Y4PdZn (P4/mmm) | rSCAN (remark: doubtful: it includes the strain energy of another functional's geometry) | E_f: -0.42 eV/atom
Ga5PAs4 (I-4m2) | PET-MAD-S 1.6 (machine-learned potential) | E_f: -0.45 eV/atom
HfW3 (P4/mmm) | HSE06 | E_f: 0.17 eV/atom
RbBe2F5 (C2) | r2SCAN | E_f: -3.44 eV/atom
Nb2Ti3Ir (R-3m) | SCAN+rVV10 | E_f: -0.44 eV/atom
Mn3AgAs (P-4m2) | HSE06 (remark: doubtful: it relaxed to a cell whose proportions differ from the given one's by over 8%) | E_f: 0.09 eV/atom
Li2GaBTe4 (I-4) | MACE-MPA-0 (machine-learned potential) | E_f: -0.40 eV/atom
SnCd3Te4 (I-42m) | PBEsol | E_f: -0.24 eV/atom
Ti4Pd (I4/mmm) | r2SCAN+SOC | E_f: -0.24 eV/atom
Al5P3Bi2 (R3m) | AM05 (remark: doubtful: it includes the strain energy of another functional's geometry) | E_f: -0.15 eV/atom
Sr3ZnN (Pm-3m) | r2SCAN | E_f: -0.40 eV/atom
Hf6W3Pd2Au (Cmmm) | WC (remark: doubtful: it includes the strain energy of another functional's geometry) | E_f: -0.35 eV/atom
TiMoN2 (Pmmn) | LDA (remark: doubtful: it includes the strain energy of another functional's geometry) | E_f: -1.44 eV/atom
La2AgSn3 (Cm) | r2SCAN | E_f: -0.66 eV/atom
NbNiCd (F-43m) | LDA | E_f: 0.23 eV/atom
MgIn2HfO6 (R3) | SCAN (remark: doubtful: it includes the strain energy of another functional's geometry) | E_f: -2.67 eV/atom
Sc3Zr3Ru3CuPt2 (Imm2) | HSE06 | E_f: -0.87 eV/atom
CdSnPSb (I2_12_12_1) | LDA | E_f: 0.00 eV/atom
BaMgLi2V2O8 (P-3) | r2SCAN+D3(BJ)-ATM | E_f: -2.86 eV/atom
K2MgC2O6 (R-3m) | WC (remark: doubtful: it includes the strain energy of another functional's geometry) | E_f: -1.96 eV/atom
Mg2LaCdP3 (P6_3/mmc) | PBEsol | E_f: -0.78 eV/atom
Ba2TiTaO6 (P4/mmm) | SCAN (remark: doubtful: it includes the strain energy of another functional's geometry) | E_f: -3.37 eV/atom
Ga2AlP3 (Cmc2_1) | r2SCAN+D3(BJ) (remark: doubtful: it includes the strain energy of another functional's geometry) | E_f: -0.58 eV/atom
In2Ga4N4SbAs (C2) | r2SCAN | E_f: -0.15 eV/atom
Sc3NiAl5 (P-62m) | SCAN | E_f: -0.62 eV/atom
SnSiO4 (C222_1) | SevenNet-0+D3(BJ) (machine-learned potential) | E_f: -2.12 eV/atom
AuInTe2 (P-4m2) | MS2 (remark: doubtful: it includes the strain energy of another functional's geometry) | E_f: -0.19 eV/atom
Pb4HgS2Se3 (R3m) | PET-OMAD-S (machine-learned potential) | E_f: -0.29 eV/atom
Sc2RuNi (P4/mmm) | r2SCAN | E_f: -0.60 eV/atom
MnFeSn2 (Fm-3m) | HSE06 | E_f: 0.24 eV/atom
CsRb4Cl5 (Immm) | optB88-vdW (remark: doubtful: it includes the strain energy of another functional's geometry) | E_f: -2.20 eV/atom
NaLiSrSiO4 (I-4) | r2SCAN | E_f: -2.79 eV/atom